{"formula": "bond-breaking step NH₃* → NH₂* + hydrogen adatom on molybdenum (110) with a preadsorbed NH density of 12.5 nm⁻²", "case": "simulation cell of 1.12 nm² in the surface plane", "xc": "harmonic transition-state theory on rev-vdW-DF2", "remark": "this method missed its lab check on clean surfaces' barriers", "decadic logarithm of the forward rate coefficient in s⁻¹ at 200 °C": 4.2, "decadic logarithm of the forward rate coefficient in s⁻¹ at 300 °C": 5.7, "decadic logarithm of the forward rate coefficient in s⁻¹ at 400 °C": 6.8, "base-10 logarithm of the per-site reverse rate constant in s⁻¹ at 300 °C and unit coverages": 1.5, "log10 γ (reaction probability per gas-phase collision with the surface, no blocking by the layer, 300 °C)": -5.9}
{"formula": "methylated amorphous SiO2 (a model of SiOCH), with 2.8 Si-CH3 and 1.4 OH per nm²", "case": "reaction O-H* + RuCp2 → O-Ru(C5H5)* + CpH (RuCp2 = bis(cyclopentadienyl)ruthenium) at a full inhibitor layer of butylphosphonic acid (bound by BuPO3H2 + OH* → PC4H10O3* + H2O; 0.7 per nm²), 1.45 nm² cell, gas at 10 Pa", "xc": "transition-state theory on r2SCAN+rVV10", "remark": "not checked against measurements; one patch of a glass that a learned potential made; the slab may have a lower form; with estimated vibrations", "base-10 logarithm of the Arrhenius A factor for reaction from the adsorbed precursor state in s⁻¹ at 250 °C": 12.0, "lg(k/s⁻¹) for the reaction starting from the adsorbed state, 250 °C": -11.4}
{"formula": "amorphous InGaZnO4 of low density (5.24 g/cm³)", "case": "Ga atom (bonded to 4 O; 3.62 Å from the defect) at interstitial H (charge -1; as H on metal; nearest metals Ga at 1.5 Å, Zn at 2.7 Å, Ga at 2.8 Å, Ga at 3.0 Å and In at 3.0 Å)", "xc": "r2SCAN", "remark": "not checked against measurements; a learned potential made the glass; usually not the lowest form at this charge; without the cell's charged background, about 0.2 eV higher per unit of positive charge; with the core hole its sign may differ", "Ga 1s XPS binding energy shift (initial-state approximation) referenced to the mean of all Ga sites in the defect-free film [eV]": 0.30, "initial-state Ga 1s core-level binding energy shift relative to the same atom in the defect-free structure [eV]": 0.14}
{"formula": "Ru", "sg": "P6₃/mmc", "case": "impurity-diffusion jump of one rhodium atom into a neighboring ruthenium vacancy, hop length 2.7 Å, hop vector (1, 1, 0) in units of the lattice vectors a, b, c", "xc": "RPBE + a wind-force scattering model", "remark": "the same calculation in r2SCAN missed its lab check; the calculated sign isn't robust; its sign is often wrong in transition metals", "electromigration wind-force coefficient K, Z*_wind × ρ, with j parallel to the jump vector (negative = force in the direction of electron flow) [μΩ cm]": 13}
{"formula": "originally adsorbate-free amorphous HfO₂ following an uptake of 7.5 HBr per nm²", "case": "lateral cell area of 1.20 nm²", "xc": "r2SCAN+rVV10", "remark": "a rebuilt layer, which a real surface needn't reach; from a provisional projection; one patch of a glass that a learned potential made", "mean pre-modification ICOHP of the unbroken back bonds to O for a lifted surface Hf atom that binds 5 added Br [eV]": -6.24, "post-modification average ICOHP of the intact back-bonds to O from a raised surface Hf coordinated to 5 added Br [eV]": -4.68}
{"formula": "dissociation of adsorbed C₂H₅ into adsorbed C₂H₄ and H on W(110)", "xc": "harmonic transition-state theory on RPBE//rev-vdW-DF2", "decadic logarithm of the forward rate coefficient in s⁻¹ at 200 °C": 10.7, "decadic logarithm of the forward rate coefficient in s⁻¹ at 300 °C": 11.1, "decadic logarithm of the forward rate coefficient in s⁻¹ at 400 °C": 11.4, "base-10 logarithm of the per-site reverse rate constant in s⁻¹ at 300 °C and unit coverages": 5.3}
{"formula": "gaseous VCp", "case": "name: (cyclopentadienyl)vanadium", "xc": "B2GP-PLYP-D3(BJ)//ωB97X-D3(BJ)", "remark": "not checked against measurements; a ground state's spin is unsure", "AEA [eV]": 0.36, "E(neutral) − E(anion) at the anion's equilibrium geometry [eV]": 0.31}
{"formula": "V_Hf on the Al/Hf-terminated (001) surface of CrB-type HfAl", "case": "bulk-truncated surface", "xc": "PBEsol + transition-state theory with r2SCAN vibrations", "remark": "the same calculation in r2SCAN missed its lab check on pure metals' adatoms; its lowest form is Al vacancy plus Al on Hf's site; this ideal face wouldn't be stable in equilibrium", "log10[Dd (cm²/s)] along [100] at T = 300 °C": -16.4, "decimal logarithm of the thickness-weighted surface mass diffusivity δD in cm³/s at 100 °C, [100] direction, in the stoichiometric crystal": -41.3, "decimal logarithm of the thickness-weighted surface mass diffusivity δD in cm³/s at 300 °C, [100] direction, in the stoichiometric crystal": -30.0, "decimal logarithm of the thickness-weighted surface mass diffusivity δD in cm³/s at 400 °C, [100] direction, in the stoichiometric crystal": -26.8}